Computed values

When hexagonal ZnCuAgY3Mg3 (P-6) is calculated with r²SCAN, the unit-cell edge length a is 7.538 Å and the cell length c is 4.116 Å.